formula	space group	functional	result
MgPd4In3	I4/mmm	DFT (r2SCAN)	400–700 nm absorption cross section per volume of a sphere in water in the small-particle limit 35 μm²/μm³; 700–1350 nm absorption cross section per volume of a sphere in water in the small-particle limit 1.6 μm²/μm³
Ba2GdSbO6	R-3	DFT (r2SCAN)	valence band effective density of states N_v at room temperature 3.7e+20 per cm³; energy offset ΔE to the next same-spin valence band 0.00 eV; separation of the valence-band edges of the two spin channels 0.06 eV